Q: What does PBE0@PBE give for the (100) facet of anhydrite II (CaSO4) (10.5 Å slab)?
A: The ionization potential (IP) is 9.13 eV.

Task: estimate the HSE06@PBE result for the (11-20) facet of CuPt-ordered GaP0.5As0.5 (7.8 Å slab).
Answer: ionization potential (IP) 5.50 eV

Q: What does GGA-PBEsol give for the (11-20) facet of TlYS2 [No. 166] (7.9 Å slab)?
A: The ionization potential (IP) is 4.70 eV.

Task: estimate the WC result for the (100) facet of ordered Si0.5Sn0.5 [No. 40] (film thickness: 8.4 Å, termination: H).
Answer: ionization potential (IP) 4.51 eV

Q: What does r2SCAN meta-GGA give for the (110) facet of c-Si (film thickness: 5.8 Å, termination: H)?
A: The ionization potential (IP) is 5.05 eV.

Q: What does HSE06 hybrid DFT give for a (11-20)-oriented slab of MgSnCTe (about 8 Å thick, orientation given in the ordered crystal's axes, with selenium in place of the outermost tellurium)?
A: The ionization potential (IP) is 4.84 eV.

Task: estimate the HSE06@PBE result for a (11-20)-oriented slab of ordered Ga0.6Al0.4Sb (film thickness ~9 Å, {110}-oriented with respect to the parent cubic axes, P in place of the outermost Sb).
Answer: ionization potential (IP) 5.25 eV

Task: estimate the GGA-PBE result for a sheet of MnP2GeSe6 [C2] (2 layers).
Answer: ionization potential (IP) 4.94 eV

Q: What does HSE06@PBE give for the (101) facet of KInTe2 [No. 140] (5.7 Å slab)?
A: The ionization potential (IP) is 4.91 eV.

Task: estimate the HSE06+D3(BJ) result for an ultrathin sheet of Sb2Te3.
Answer: ionization potential (IP) 5.08 eV

Q: What does rev-vdW-DF2 give for a sheet of beta-MgCl2 [P-3m1] (4 layers)?
A: The ionization potential (IP) is 8.17 eV.

Q: What does DFT-LDA give for the (100) facet of ordered InP0.4Sb0.6 [No. 44] (4.4 Å slab)?
A: The ionization potential (IP) is 5.20 eV.

Q: What does GGA-PBE give for the (010) surface of HfTiS4 [Pc] (17.9 Å film)?
A: The ionization potential (IP) is 5.92 eV.

Q: What does GGA-PBE give for the (11-20) facet of K4BePAs [No. 160] (5.7 Å slab)?
A: The ionization potential (IP) is 1.99 eV.

Task: estimate the GGA-PBE result for the (001) facet of PtSnSe [No. 198] (12.7 Å slab).
Answer: ionization potential (IP) 5.06 eV

Task: estimate the r2SCAN meta-GGA result for the (100) facet of Li2PbGeS4 [No. 121] (6.5 Å slab).
Answer: ionization potential (IP) 6.57 eV

Q: What does GGA-PBE give for the (11-20) facet of ferroelectric LiTaO3 (10.3 Å slab)?
A: The ionization potential (IP) is 6.89 eV.

Task: estimate the DFT-LDA result for an ultrathin sheet of GeBiSbTe4 [No. 160] (2 monolayers) (remark: doubtful).
Answer: ionization potential (IP) 4.92 eV

Q: What does GGA-PBE give for the (010) facet of Hg2ZnTe3 [No. 44] (13.7 Å slab)?
A: The ionization potential (IP) is 5.00 eV.

Task: estimate the HSE06 hybrid DFT result for the (11-20) facet of wurtzite ZnS (7.6 Å slab).
Answer: ionization potential (IP) 6.91 eV
In experiments on ZnS (phase not stated), the ionisation energy is 7.5 eV.

Task: estimate the GGA-PBE result for the (110) facet of ordered Hf0.5Zr0.5O2 [No. 88] (5.4 Å slab).
Answer: ionization potential (IP) 5.47 eV

Task: estimate the r2SCAN meta-GGA result for the (110) surface of zinc-blende SiGe [F-43m] (15.9 Å film, hydrogen-capped).
Answer: ionization potential (IP) 4.55 eV

Q: What does GGA-PBE give for the (11-20) surface of ZrSiC2 [R3m] (8.3 Å film)?
A: The ionization potential (IP) is 3.66 eV.

Q: What does DFT-LDA give for an ultrathin sheet of ordered WS0.5SeTe0.5 [No. 8] (2 monolayers) (remark: doubtful)?
A: The ionization potential (IP) is 4.39 eV.